Calculated properties

Task: estimate the HSE03 result for a neutral O vacancy in a sheet of LiOH (24-atom cell) (remark: doubtful).
Answer: EA 1.57 eV

Q: What does DFT (LDA) give for tellurium on the bismuth site (next to 2 Li and 9 Na) in ordered Na1.5Li1.5Bi in P-6m2 (on 1 of 6 sublattice sites) (remark: doubtful: it includes the strain energy of another functional's geometry)?
A: The substitution energy is -0.62 eV.

Q: What does DFT-PBE give for WPb2(0001) surface in P6222 (slab thickness = 7.6 Å)?
A: The electron work function is 4.20 eV.

Task: estimate the DFT-PBEsol result for cubic cobalt diselenide(001) surface (slab thickness = 5.8 Å) (remark: doubtful: it includes the strain energy of another functional's geometry).
Answer: specific surface energy 0.69 J/m2